PdSiS3 [C2/m]; r2SCAN and r2SCAN+rVV10; static dielectric constant 8
orthorhombic ScTaO4 [Pnc2]; r²SCAN; static dielectric constant 24
monoclinic ordered K1.5Na0.5ThO3 [C2/c]; r²SCAN; static dielectric constant 13
rhombohedral NaH6TeO6F [R3]; r2SCAN and r2SCAN+rVV10; static dielectric constant 6
SrVF6 [P-1]; r2SCAN+U and HSE06; static dielectric constant 12
orthorhombic Bi2CrO6 [Aea2]; r²SCAN; static dielectric constant 72
monoclinic ordered Ta0.5Nb0.5ON [C2/m]; r²SCAN; static dielectric constant 39
triclinic CaCuF6 [P-1]; r2SCAN and HSE06; static dielectric constant 9
orthorhombic Na2PtSe2 [Cmc2_1]; r²SCAN; static dielectric constant 12
orthorhombic C6H8N2NiO4S [Cmcm]; r2SCAN+rVV10 and HSE06; static dielectric constant 5
triclinic MgSb2F12 [P-1]; r2SCAN and r2SCAN+rVV10; static dielectric constant 4
trigonal Rb2Al2Sb2O7 [P-3m1]; r²SCAN; static dielectric constant 7
tetragonal Ag3Ni2F7 [I4/mmm]; r2SCAN+U and HSE06; static dielectric constant 18
tetragonal PbZrO4 [I4_1md]; r²SCAN; static dielectric constant 27
Ba7Pd(BO3)6 [R-3]; r²SCAN; static dielectric constant 12
Y2CuO4 [Cmce]; r2SCAN and HSE06; static dielectric constant 14
triclinic Dy2Zn(SO4)2(TeO3)2 [P-1]; r²SCAN; static dielectric constant 9
monoclinic La(SO4)Cl [P2_1/c]; r²SCAN; static dielectric constant 12
I2O5 [P21/c]; r²SCAN; static dielectric constant 30
orthorhombic RbF·H2O [Pnma]; r²SCAN; static dielectric constant 6
rhombohedral Ba3ZnPtO6 [R-3c]; r²SCAN; static dielectric constant 15
triclinic K2Mn(SO4)2·2H2O [P-1]; r2SCAN+U and HSE06; static dielectric constant 6
orthorhombic Sr2InAlO5 [Cmc2_1]; r²SCAN; static dielectric constant 11
hexagonal BaAgAs [P-6m2]; r2SCAN and r2SCAN+rVV10; static dielectric constant 22
triclinic Lu4Hf3O12 [P-1]; r²SCAN; static dielectric constant 18
orthorhombic V2O5 [Fdd2]; r²SCAN; static dielectric constant 6; vs measured: V2O5 (Pmmn): static permittivity = 13.84
monoclinic Ag2SiSe3 [Cc]; r2SCAN and r2SCAN+rVV10; static dielectric constant 10
orthorhombic BiSF [Pnma]; r2SCAN and r2SCAN+rVV10; static dielectric constant 105
tetragonal TiGeO4 [I-4m2]; r²SCAN; static dielectric constant 16
tetragonal AgBiCr4O14 [I4]; r²SCAN (remark: has imaginary modes); static dielectric constant 23
Ca2VWO6 [P21/c]; r2SCAN+U and HSE06; static dielectric constant 20
monoclinic C4H6O6Zn [P2_1/c]; r2SCAN and r2SCAN+rVV10; static dielectric constant 6